Q: What does PET-OMAD-S (machine-learned potential) give for bismuth substituting for antimony (Bi_Sb) (site 2 of 2) in triclinic In2PSb in #1 (substituted fraction x = 1/9)?
A: The substitution energy is 0.31 eV.

Q: What does DFT (PBEsol) give for the O3-NaCoO2 (11-20) surface in #166 (5.8 Å thin film) (remark: doubtful)?
A: The work function is 3.41 eV.

Q: What does rMS-RPBEl give for cubic HfWCr4 in #216?
A: The DOS within ~0.4 eV of E_F is 0.997 states/eV per atom.

Q: What does r2SCAN meta-GGA give for the (110) surface of YLuS3 in Cmcm (14.3 Å film)?
A: The ionization potential (IP) is 5.54 eV.

Task: estimate the HSE06 hybrid DFT result for iron substituting for molybdenum (Fe_Mo) in rhombohedral V7Mo in #166 (substituted fraction x = 1/4).
Answer: substitution energy 0.83 eV

Task: estimate the HSE12 result for cubic Ba3Nb4O12 in #229 (remark: doubtful: the k-mesh, or the interpolation on it, may be too coarse).
Answer: DOS within ~0.4 eV of E_F 0.145 states/eV per atom

Q: What does DFT-LDA give for tetragonal Pb4CdS5 in #87?
A: The computed band gap is 0.79 eV.

Q: What does WC give for aluminum substituting for iron (Al_Fe) in L12 FePd3 in #221 (25% Al doping)?
A: The DOS within ~0.4 eV of E_F is 0.831 states/eV per atom, the spin polarization near E_F is -27.79 %, the net spin magnetization integrated over the cell is 12.86 μB and the largest atomic spin magnetic moment is 3.430 μB.

Q: What does r2SCAN meta-GGA give for the (100) surface of Sc2Al3Ge2 in C2/m (4.8 Å film)?
A: The DOS within ~0.2 eV of E_F is 0.547 states/eV per atom.

Task: estimate the HSE06 hybrid DFT result for the tetragonal MnAuAg (100) surface in #107 (8.3 Å thin film) (remark: doubtful: it includes the strain energy of another functional's geometry).
Answer: surface energy 1.15 J m⁻²

Q: What does MS1 give for antimony substituting for cadmium (Sb_Cd) (site 2 of 2) in tetragonal Mg3Cd3Zn2Se8 in #81 (substituted fraction x = 1/6) (remark: doubtful: it includes the strain energy of another functional's geometry)?
A: The substitution energy is 2.93 eV.

Task: estimate the r2SCAN meta-GGA result for a neutral nickel-on-silicon antisite defect (Ni_Si) in tetragonal BeNi2Si in #123 (relative to the pure elements, supercell of 32 atoms).
Answer: energy of formation 0.25 eV

Q: What does optB88-vdW give for the orthorhombic Ti2VSi2Ge (010) surface in #65 (10.7 Å thin film)?
A: The DOS within ~0.2 eV of E_F is 0.627 states/eV per atom.

Task: estimate the r2SCAN meta-GGA result for IrCo4Ag3 in P3m1.
Answer: formation energy 0.18 eV per atom

Task: estimate the r2SCAN+D3(BJ)-ATM result for a neutral aluminum-on-gallium antisite defect (Al_Ga) in a sheet of GaAlSe3 (relative to the pure elements, supercell of 60 atoms) (remark: doubtful: it includes the strain energy of another functional's geometry).
Answer: energy of formation -0.73 eV

Q: What does HISS give for the orthorhombic Sc2NiIn2Sn4 (100) surface in #65 (8.5 Å thin film)?
A: The computed band gap is 0.00 eV.